Computed values

formula  space group  theory  remark  energy of mixing ΔE_mix (reference states: CdHgC4N4Se4 and CdHgC4N4S4, both in space group I-4) [meV per atom]
CdHgC4N4Se2S2  No. 5  HSE06  doubtful: it includes the strain energy of another functional's geometry  -0.027